cubic La₆FeSn₂ (#225), temperature: 1200 / PET-MAD / thermal expansion anisotropy (α_max − α_min along the cell axes) from 300 K to 1200 K in MD with a universal potential: 0.0 ppm/°C
LaZn11 (I41/amd), temperature: 1200 / PET-MAD / thermal expansion anisotropy (α_max − α_min along the cell axes) from 300 K to 1200 K in MD with a universal potential: 3.8 ppm/°C
tetragonal Sc₄Ga₂O (#139), temperature: 1200 / PET-MAD / thermal expansion anisotropy (α_max − α_min along the cell axes) from 300 K to 1200 K in MD with a universal potential: 4.6 ppm/°C
orthorhombic Sc₆Pt₅Ag (#71), temperature: 1200 / PET-MAD / thermal expansion anisotropy (α_max − α_min along the cell axes) from 300 K to 1200 K in MD with a universal potential: 2.0 ppm/°C